DFT results

DFT (LDA) predicts that the layered Ruddlesden-Popper perovskite Ba3Zr2O7 (stress-free, space group Cmcm, the ideal Ruddlesden-Popper cell's axes a ≤ b, single domain at 0 K and fixed strain) (remark: functionals give different space groups) has a lowest eigenvalue of ε(0) of 24.3, an intermediate principal component of the diagonalized static dielectric tensor of 41.3 and a static relative permittivity ε_r (maximum principal value) of 52.0.

DFT-r2SCAN gives wurtzite GaN with Sc on 16.7% of the cation sites ((0001) film at -1% biaxial strain, one quasi-random Ga40Sc8N48 cell) (remark: not checked against measurements) a thickness-extensional coupling factor squared, k_t² of 2.4 %.

DFT-r2SCAN gives a Ga atom (bonded to 4 O; 3.49 Å from the defect) at an O vacancy holding one H (charge +1; as H on metal; the missing O was bonded to 1 Ga and 3 Zn; nearest metals Ga at 1.8 Å, Zn at 1.9 Å, Zn at 2.4 Å, Zn at 3.0 Å and Zn at 3.2 Å) in amorphous gallium zinc oxide with an atomic Ga:Zn ratio of 1:2 (remark: not checked against measurements; a learned potential made the glass; without the cell's charged background, about 0.2 eV higher per unit of positive charge; with the core hole its sign may differ) an initial-state Ga 1s core-level binding energy shift relative to the Ga average in the defect-free film of 0.38 eV and a change in the atom's initial-state Ga 1s binding energy on introducing the defect of -0.02 eV.

HSE06-D3(BJ)//r²SCAN+rVV10 predicts that the reaction Mo(CO)5* + H2 → Mo(CO)5(H2) (which leaves the surface) on AlN(0001), with NH2 on three in four of the top Al atoms and NH3 on the rest, carrying the product of Mo(CO)6 → Mo(CO)5* + CO (cell footprint 1.00 nm²) (remark: not checked against measurements; the polar slab has an unscreened field) has an activation barrier from the adsorbed state of 0.96 eV, a TS energy relative to separated reactants of 0.87 eV, a reaction energy to the adsorbed products, relative to the separated reactants of 0.33 eV, a reaction energy from the separated reactants to the separated products of 0.85 eV and a byproduct desorption energy, E_des of 0.51 eV.

detailed balance with unit sticking on optB88-vdW//rev-vdW-DF2 gives cyclo[C(CHCH3)CHCHCHCH] adsorbed on Rh(111) (remark: the same calculation in rev-vdW-DF2 missed its lab check on binding energies) a log10 of the desorption rate constant in s⁻¹ at 200 °C of -17.7, a log10 of the desorption rate constant in s⁻¹ at 300 °C of -11.3 and a log10 of the desorption rate constant in s⁻¹ at 400 °C of -6.8.

DFT-r2SCAN predicts that an O atom (bonded to 2 In, 1 Ga and 1 Zn; to 1 In, 1 Ga and 2 Zn without the defect; 2.81 Å from the defect) at interstitial H (charge -1; as H on metal; nearest metals In at 1.9 Å, In at 1.9 Å, Ga at 2.8 Å, Ga at 2.8 Å and Zn at 3.2 Å) in InGaZnO4 with an amorphous structure (remark: such values missed their lab check; a learned potential made the glass; usually not the lowest form at this charge; includes a lasting rearrangement of the glass; the sign means little, as η is near 1) has a ¹⁷O QCC (C_Q) of -1.50 MHz and a quadrupole asymmetry parameter η of 0.97.

transition-state theory on r²SCAN+rVV10 (no better than guessing on published processes) predicts that the initial uptake of HfCl4 after the inhibitor hexafluoroacetylacetone (enol) (100 Pa; a full layer wherever it stays) on bare W(110) versus amorphous Si3N4 with 4.3 NH2 and 4.3 NH per nm² (precursor pressure at the surface 10 Pa) (remark: this method missed its lab check on sticking probabilities; first steps on ideal surfaces, not a film's selectivity; one patch of a glass that a learned potential made; the slab has a lower form; this approach missed its lab check on selectivity; uptake on W(110) is rough) has a base-10 logarithm of the uptake rate on W(110) relative to Si3N4 at 150 °C of 15.3.

r²SCAN on HSE06 geometries gives the (N(O) + V(La)) complex in hexagonal lanthanum oxide (charge +1, spin 1/2, on the O site with 4 La at a mean 2.39 Å, about C1 symmetry, nucleus: O with 1 N at 1.36 Å and 3 La at 2.59 to 2.67 Å, 1.36 Å from the atom with the most spin) (remark: in a test radical the isotropic part was over 25% off the all-electron value) an isotropic ¹⁷O HFCC of -27.3 MHz and a ¹⁷O dipolar hyperfine coupling T (A∥ = a_iso + 2T) of -28.7 MHz.